Calculated properties

Crystal & Symmetry & System & Method & Remark & Result \\
\hline
ordered Cs0.25Rb0.75Au & R-3m & - & DFT-HSE06 & - & theoretical least direct gap 2.58 eV; theoretical band gap with spin-orbit coupling 2.54 eV \\
scandium chromate (Sc2Cr3O12) & P-3 & - & DFT-r2SCAN & - & formation energy -1.91 eV per atom \\
Ba4Sc2Cr5HfGe2VO8 & P4/mmm & - & DFT-r2SCAN & - & theoretical band gap 0.00 eV \\
FePdF4 & P-3 & - & r2SCAN+U & the magnetic order is undecided & largest atomic moment 4.08 μB; magnetisation 0.26 T; size of the spin polarisation at Fermi level 9 %; lead of parallel spins over the best other order -84 meV per magnetic atom \\
GdIn3O6 & Pc & - & DFT-r2SCAN & the magnetic order is undecided & magnetic moment 0.00 μB per atom \\
Ba3SrCu2Se4 & P1 & - & DFT-r2SCAN & - & formation energy -1.84 eV per atom \\
MnCoIrSi & F-43m & - & r2SCAN+rVV10 & - & formation energy -0.57 eV per atom \\
Sr3MgGeP4 & Pnma & - & DFT-r2SCAN & - & formation energy -1.03 eV per atom \\
YNiRuIrPdZn & Cm & - & DFT-r2SCAN & the magnetic order is undecided & largest atomic moment 0.85 μB; magnetisation 0.02 T; size of the spin polarisation at Fermi level 4 % \\
Nb4Tc2O15 & C2/c & without spin polarization & DFT-r2SCAN & - & formation energy -2.39 eV per atom \\
Sc2Te & P6_3/mmc & - & r2SCAN+rVV10 & - & magnetic moment 0.00 μB per atom \\
LaCu3AlTc3O12 & R-3 & - & r2SCAN+U & - & shear modulus 108 GPa; Young's modulus 279 GPa \\